{"compound": "CV2", "space_group": "P-3m1", "method": "PBEsol", "energy of formation [eV per atom]": -0.53, "expt.": "CV2 (phase not stated): formation enthalpy -147.4 kJ/mol"}
{"compound": "N4Nb3Zr", "space_group": "C2/m", "system": "constrained to the Hf3ZrN4 lattice", "method": "PBEsol", "computed band gap [eV]": 0.00}
{"compound": "AsBi3", "space_group": "Cm", "method": "rVV10", "remark": "without LO-TO splitting", "top optical phonon [cm⁻¹]": 145}
{"compound": "AlAuGaP3", "space_group": "P3m1", "method": "PET-OMat-S (machine-learned potential)", "energy of formation [eV per atom]": -0.24}
{"compound": "ScBN2", "space_group": "C2/m", "system": "-1.2% biaxial strain in the (001) plane", "method": "SevenNet-l3i5 (machine-learned potential)", "energy relative to the unstrained cell [meV/atom]": 4.022, "mean in-plane stress, positive in tension [GPa]": -5.603}
{"compound": "FeMnNiPt", "space_group": "Pmm2", "method": "PBE", "remark": "doubtful", "longest distance from Ni to its first shell of neighbours [Å]": 2.750}
{"compound": "CaF2-type NiSi2", "system": "+1.5% uniaxial deformation along [001]", "method": "LDA", "density of states within about 0.2 eV of the Fermi level [states/eV per atom]": 0.291, "mean Fermi velocity [10⁵ m/s]": 6.580, "energy relative to the unstrained cell [meV/atom]": 0.651, "uniaxial stress, positive in tension [GPa]": 1.349}
{"compound": "HgSeTeZn", "space_group": "R3m", "method": "HSE06", "computed smallest direct gap [eV]": 0.284}